Within mBEEF, a (11-20) film of MgCu2Se2 (about 8 Å thick (on the ordered crystal's own axes), with Te for the outermost Se) is found to have an electron affinity of 3.71 eV.
beta1-Cu<sub>3</sub>Al was studied in DFT-LDA, where its density of states within about 0.4 eV of the Fermi level equals 0.271 states/eV per atom.